PdGa (Pnma, orthorhombic) by r²SCAN -> magnetization M 0.00 μB per atom
LaOs2Si2 (I4/mmm, tetragonal) by r²SCAN -> magnetization M 0.00 μB per atom